Computed values

SnGe9Si2 (space group No. 156), Ga replacing Sn, 1 in 4 by PBEsol -> substitution energy -0.34 eV
ZnSnO3 (space group No. 155), Sb replacing Sn, 1 in 8 by PBE (remark: doubtful) -> substitution energy 1.09 eV
SrMg2Sb2 (space group No. 164), Cd replacing Mg, 1 in 12 by TPSS (remark: doubtful: it includes the strain energy of another functional's geometry) -> substitution energy 0.72 eV
ordered Zr0.75Ti0.25O2 (space group No. 121), Nb replacing Zr (8-fold site), 1 in 12 by PBEsol -> substitution energy 3.25 eV
perovskite KMgF3, Ag replacing K, 1 in 7 by PET-OMat-S (machine-learned potential) -> substitution energy 4.00 eV
CdHgSeTe (space group No. 160), As replacing Se, 1 in 7 by PBEsol (remark: doubtful: it includes the strain energy of another functional's geometry) -> substitution energy 1.40 eV
IrPdGe (space group P4/nmm), Bi substituting for Ge, 1 in 8 by PBEsol -> substitution energy 1.12 eV
SrScB4C4 (space group P4/m), W substituting for Sc, 1 in 4 by PBEsol -> substitution energy 4.63 eV
Ba2PdO3 (space group Immm), P substituting for O (next to 1 Pd), 1 in 15 by MS2 (remark: doubtful: it includes the strain energy of another functional's geometry) -> substitution energy 5.29 eV
ordered Ge0.5Si0.5C (space group No. 187), Bi replacing Ge, 1 in 9 by rev-vdW-DF2 -> substitution energy 3.42 eV
ordered Hf0.5Ti0.5C (space group No. 166), Ag replacing Ti, 1 in 7 by PBE (remark: doubtful: it includes the strain energy of another functional's geometry) -> substitution energy 6.91 eV
TaPtSe4 (space group No. 164), I replacing Se (next to 3 Pt), 1 in 16 by LDA (remark: doubtful: it includes the strain energy of another functional's geometry) -> substitution energy 0.36 eV
Ti2CoNiSi8 (space group Cmmm), Sc substituting for Ti, 1 in 4 by PET-OMat-S (machine-learned potential) -> substitution energy 0.06 eV
ordered SnS1.75Se0.25 (space group No. 160), P replacing S (site 2 of 3), 1 in 14 by PET-OMat-S (machine-learned potential) -> substitution energy 1.70 eV
ordered Sc0.5In0.5N (space group No. 123), Si replacing In, 1 in 8 by PBE (remark: doubtful: it includes the strain energy of another functional's geometry) -> substitution energy -1.04 eV
TiPt3Si4 (space group No. 6), Ge replacing Si (site 1 of 4), 1 in 16 by r2SCAN -> substitution energy 0.28 eV
defect chalcopyrite CdAl2Se4 (space group I-4), Bi substituting for Cd, 1 in 5 by PBEsol -> substitution energy 2.20 eV
GaP (space group No. 156), Hg replacing Ga, 1 in 18 by PBEsol (remark: doubtful) -> substitution energy 1.79 eV
WGeSi (space group Cm), As substituting for Si (next to 5 Ge and 5 W), 1 in 12 by PET-OMat-S (machine-learned potential) -> substitution energy 0.88 eV
MoSeTe (space group No. 186), P replacing Te, 1 in 8 by vdW-DF (remark: doubtful: it includes the strain energy of another functional's geometry) -> substitution energy 0.27 eV
Hf3Zr2S9Se (space group No. 8), As replacing S (site 4 of 9), 1 in 18 by MACE-MPA-0+D3(BJ) (machine-learned potential) -> substitution energy 2.41 eV
Ga3AlAs3Sb (space group No. 6), Cd replacing Al, 1 in 4 by PET-MAD-S 1.6 (machine-learned potential) -> substitution energy 1.02 eV
zinc-blende HgSe (space group F-43m), As substituting for Se, 1 in 16 by r2SCAN -> substitution energy 1.18 eV
Al4PAs3 (space group Pmm2), Cd substituting for Al (next to 4 As), 1 in 16 by SevenNet-l3i5 (machine-learned potential) -> substitution energy 0.91 eV